[PET-OMat-S (machine-learned potential)] InAl2NP2 (No. 156): Voigt–Reuss–Hill shear modulus = 46.48 GPa, E_Hill = 118.6 GPa, elastic stiffness coefficient c11 = 162.5 GPa, elastic stiffness coefficient c12 = 55.27 GPa, elastic stiffness coefficient c13 = 43.88 GPa, elastic stiffness coefficient c33 = 184.9 GPa
[MACE-MPA-0 (machine-learned potential)] W4Ru (No. 139): Voigt–Reuss–Hill shear modulus = 94.50 GPa, E_Hill = 256.3 GPa, elastic stiffness coefficient c11 = 369.2 GPa, elastic stiffness coefficient c12 = 262.6 GPa, elastic stiffness coefficient c13 = 249.9 GPa, elastic stiffness coefficient c33 = 408.8 GPa
[r2SCAN] calcium cyanamide (No. 166): Voigt–Reuss–Hill shear modulus = 18.74 GPa, E_Hill = 51.93 GPa, elastic stiffness coefficient c11 = 104.4 GPa, elastic stiffness coefficient c12 = 38.47 GPa, elastic stiffness coefficient c13 = 56.52 GPa, elastic stiffness coefficient c33 = 216.7 GPa
[HSE06] TaRuCoZn (No. 216): Voigt–Reuss–Hill shear modulus = 128.6 GPa, E_Hill = 327.2 GPa, elastic stiffness coefficient c11 = 380.4 GPa, elastic stiffness coefficient c12 = 169.0 GPa, elastic stiffness coefficient c44 = 146.6 GPa, νH = 0.272
[PET-MAD-S 1.6+D3(BJ) (machine-learned potential)] GaAlAsSb (Pmc21): Voigt–Reuss–Hill shear modulus = 34.91 GPa, E_Hill = 87.78 GPa, νH = 0.257, HV (empirical estimate) = 5.271 GPa, aggregate compressional wave velocity VP = 4.731 km s⁻¹, S-wave velocity of the polycrystalline material = 2.705 km s⁻¹
[EAM (force field)] Ti2Ni3Pd3 (C222): Voigt–Reuss–Hill shear modulus = 25.13 GPa, E_Hill = 70.91 GPa, maximum zone-centre phonon frequency ω_max of the modelled cell = 293.0 cm⁻¹, mixing energy relative to TiPd3 and TiNi3 in the I4/mmm structure = 39.52 meV/atom, νH = 0.411, aggregate compressional wave velocity VP = 4.403 km s⁻¹
[PET-OMat-S (machine-learned potential)] LuWO4 (No. 65): Voigt–Reuss–Hill shear modulus = 80.88 GPa, E_Hill = 212.1 GPa, νH = 0.311, aggregate compressional wave velocity VP = 5.718 km s⁻¹, S-wave velocity of the polycrystalline material = 2.994 km s⁻¹, Debye temperature from elastic wave velocities = 424.4 K
[MACE-MPA-0 (machine-learned potential)] YNbS4 (C2/c): Voigt–Reuss–Hill shear modulus = 21.14 GPa, E_Hill = 56.44 GPa, νH = 0.335, aggregate compressional wave velocity VP = 4.672 km s⁻¹, S-wave velocity of the polycrystalline material = 2.328 km s⁻¹, Debye temperature from elastic wave velocities = 277.6 K